DFT results

When Al10Si2Sr3 [I4/mmm, #139] is calculated with DFT (r2SCAN), the D_calc is 3.03 g/cm³, the energy above the convex hull of competing phases is 29 meV atom⁻¹, the cohesive energy of the solid is 3.64 eV per atom and the D(EF) is 0.29 per eV per atom.
We ran DFT (r2SCAN) on Ge2Ir4O3 [P-1, #2] and found that its shear elastic modulus is 60 GPa and its Young's modulus is 148 GPa.
We ran the RPA on a reaction (on r2SCAN's orbitals, with some energies from r2SCAN) on CuNiO2 [R-3m, #166] (reaction: release_O2) (remark: from its rivals) and found that its reaction energy for O2 release in the random phase approximation is 2.39 eV per molecule.
When Mo2Nb2Ni6O17 [R32, #155] is calculated with r2SCAN+U+rVV10, the D_calc is 5.28 g/cm³.
When the (0001) surface of AgFe(CO3)(SeO3) [R3] is calculated with r2SCAN+U (remark: may be polar), the surface energy is 0.4 J/m^2.
We ran DFT (r2SCAN) on Bi2NiO4 [P4/ncc] and found that its bulk modulus K is 71 GPa.
When Al2BiO6Sb [P4/m, #83] is calculated with hybrid DFT (HSE06), the calculated bandgap is 2.7 eV.
We ran r2SCAN+rVV10 on BiCs10Cu4LiNb4Te20 [C2, #5] and found that its shear elastic modulus is 7 GPa and its Young's modulus is 19 GPa.
When HLuO2 [I4/m, #87] is calculated with hybrid DFT (HSE06), the calculated bandgap is 4.5 eV.
We ran r2SCAN+rVV10 on F18Hg2PdSb2 [P-3, #147] and found that its D_calc is 5.75 g/cm³, its energy above the convex hull of competing phases is 4 meV atom⁻¹ and its cohesive energy of the solid is 3.26 eV per atom.
When BiCa2O6V [Cmc2_1, #36] is calculated with DFT (r2SCAN), the stabilization energy due to electron self-trapping is 0.94 eV, the self-trapped electron level depth is 1.94 eV and the electron self-trapping energy at a metal or metalloid site is 0.94 eV.
When K2Ge2SiO7 [P21] is calculated with r2SCAN+rVV10, the bulk modulus K is 66 GPa.
We ran r2SCAN+U ΔSCF, scaled to measurement on Ba2LuZrHO5 [I4mm] and found that its estimated energy of the first Ce³⁺ 4f–5d absorption band is 2.29 eV.
When As4BeCdGe2 [Pc, #7] is calculated with DFT (r2SCAN), the D_calc is 5.24 g/cm³, the energy above the convex hull of competing phases is 35 meV atom⁻¹ and the cohesive energy of the solid is 3.17 eV per atom.
When a (1 0 1) slab of Al2GaNb [I-4m2, #119] is calculated with DFT (r2SCAN), the surface energy is 1.9 J/m^2.
When BaAg2SiS4 [I-42m] is calculated with hybrid DFT (HSE06), the cell volume per atom is 23 Å³/atom.
When B4Tl2Zr3 [P-3m1, #164] is calculated with DFT (r2SCAN), the ΔHf is -0.7 eV per atom.
We ran r2SCAN+U ΔSCF, scaled to measurement on Cu3I6Y [P-31c, #163] and found that its estimated energy of the first Ce³⁺ 4f–5d absorption band is 2.84 eV.
We ran r2SCAN+rVV10 on Hg2(HF)(OH)2F2 [P21] and found that its bulk modulus K is 45 GPa.
When AsO5Ta [C2, #5] is calculated with DD-r2SCANH with spin-orbit coupling, the calculated bandgap is 6.4 eV.
We ran DFT (r2SCAN) on Ga3PtRu2 [Cmmm, #65] and found that its D_calc is 12.17 g/cm³, its energy above the convex hull of competing phases is -7 meV atom⁻¹, its cohesive energy of the solid is 4.96 eV per atom and its D(EF) is 0.21 per eV per atom.
When Co4FeNi5 [Cmmm, #65] is calculated with DFT (r2SCAN), the shear elastic modulus is 105 GPa and the Young's modulus is 271 GPa.
We ran band alignment in G0W0 (on r2SCAN's bands) on the (010) surface of BiV3O9 [C2221] (remark: about 0.5 eV less on a face of like energy; a learned potential puts a cut that couldn't be used 0.06 J/m² lower) and found that its G0W0 ionization potential is 9.99 eV and its electron affinity χ of the lowest-energy surface from G_0W_0 is 5.58 eV.
When a (1 1 0) slab of Al4CRbScSe6 [F-43m, #216] is calculated with r2SCAN+rVV10 (remark: may be polar), the surface energy is 0.9 J/m^2.